With r2SCAN, we obtain for monoclinic Ge2STe (010) (space group Cm, no. 8) (4.0 Å film) an electron affinity of 4.0 eV.
With r2SCAN, we obtain for a sheet of orthorhombic TaWSe4 (space group Pmmn, no. 59) (2 layers) a DOS near E_F (about ±0.2 eV) of 0.484 states/eV per atom.
Calculations on S incorporated on the N sublattice (next to 6 Nb) in trigonal Nb2WCN2 (space group P3m1, no. 156) (1 in 8) with r2SCAN (remark: doubtful: it includes the strain energy of another functional's geometry) yield an energy of substitution of 2.0 eV.
With PBE0@PBE, we obtain for wurtzite CdSe (11-20) (space group P63mc, no. 186) (6.4 Å film) a theoretical electronic band gap of 3.3 eV. When bulk CdSe (hexagonal, P63mc) is measured, the band gap is 1.7 eV.
Calculations on Ge substituting for In (site 2 of 2) in epsilon-InSe (space group P-6m2) (under +1.5% of biaxial strain in the (0001) plane, 1 in 16) with PBE+D3(BJ) yield an a of 4.085 Å, a cell parameter along the c axis of 16.28 Å, an avg. dopant–NN distance (4 neighbors) of 2.620 Å and a change in cell volume per atom of -0.493 %.
With PBEsol, we obtain for the (110) surface of HfZrN2 (space group P4/mmm) (9.0 Å film) an average distance from each atom to its closest neighbor of 2.197 Å, a slab thickness between the outermost nuclei of 6.944 Å and a shortest nearest-neighbor distance of 2.118 Å.
Calculations on tetragonal PbSrSn2O6 (space group P4/mmm, no. 123) with r2SCAN yield a volume of 14 Å³/atom.
Calculations on cubic NaLiSe (110) (space group F-43m, no. 216) (9.2 Å film) with PBE (remark: doubtful: the cells may differ in a second way, such as a distortion that only some of them made, so their differences needn't come from the stated change) yield an average distance from each atom to its closest neighbor of 2.647 Å, a slab thickness between the outermost nuclei of 7.892 Å and a shortest nearest-neighbor distance of 2.535 Å.
With MACE-MPA-0 (machine-learned potential), we obtain for the (010) surface of IrPtGeSi (space group Pmc21) (6.1 Å film) a specific surface energy of 1.6 J/m2.
With SCAN, we obtain for rock-salt RbF (001) (17.2 Å film) an electron affinity of 0.3 eV.
Calculations on trigonal CdZnTe2 (11-20) (space group P3m1, no. 156) (11.3 Å film) with PBE yield a specific surface energy of 0.1 J/m2.
With HSE06, we obtain for a sheet of trigonal MoSTe (space group P-3m1, no. 164) (2 layers) an ionization energy of 6.3 eV.